formula; space group; case; method; remark; net magnetization [μ_B/atom]
(001) Bi2NiO6 surface; P42/mnm, No. 136; 4.9 Å thick layer; SOGGA; -; 0.22
(110) L10 FeNi surface; P4/mmm, No. 123; 5.2 Å thick layer; DFT-LDA; -; 1.72
FeNbRu2; P4/mmm, No. 123; -; DFT-LDA; -; 0.98
(110) IrMnTi4 surface; P4/mmm, No. 123; 8.5 Å thick layer; DFT (r2SCAN); doubtful; 0.10
(11-20) Ni3Pt surface; R-3m, No. 166; 3.9 Å thick layer; DFT (PBEsol); -; 0.69
ErLiS2; R-3m, No. 166; -; DFT (PBEsol); doubtful: the run may have ended in a false, metastable or unconverged electronic or spin state; 0.75
MoGe2O6; C2/c; -; DFT (PBEsol); -; 0.22
HfMn5O6; P-6, No. 174; -; DFT-LDA; not the ground state; 1.74